scalar-relativistic ωB97M-V predicts that the strontium–tin neutral-atom pair in isolation (lowest-energy state found, zero impact parameter, as a function of c.m. collision energy) (remark: not checked against measurements) has a distance of closest approach (at 1000 eV) of 0.692 Å and a distance of closest approach (at 3000 eV) of 0.4863 Å.
scalar-relativistic MP2 predicts that the mercury–lead neutral-atom pair in isolation (lowest-energy state found, zero impact parameter, as a function of c.m. collision energy) (remark: not checked against measurements; lacks spin-orbit coupling, which matters here) has a distance of closest approach (at 1 eV) of 2.261 Å, a distance of closest approach (at 3 eV) of 2.094 Å, a distance of closest approach (at 10 eV) of 1.857 Å, a distance of closest approach (at 30 eV) of 1.614 Å and a distance of closest approach (at 100 eV) of 1.336 Å.
scalar-relativistic r2SCAN predicts that the zinc–gallium neutral-atom pair in isolation (lowest-energy state found, zero impact parameter, as a function of c.m. collision energy) (remark: not checked against measurements) has a distance of closest approach (at 1000 eV) of 0.562 Å and a distance of closest approach (at 3000 eV) of 0.3927 Å.
scalar-relativistic PBE0 predicts that the arsenic–palladium neutral-atom pair in isolation (lowest-energy state found, zero impact parameter, as a function of c.m. collision energy) (remark: not checked against measurements) has a distance of closest approach (at 1 eV) of 1.804 Å, a distance of closest approach (at 3 eV) of 1.715 Å, a distance of closest approach (at 10 eV) of 1.552 Å, a distance of closest approach (at 30 eV) of 1.351 Å, a distance of closest approach (at 100 eV) of 1.108 Å and a distance of closest approach (at 300 eV) of 0.879 Å.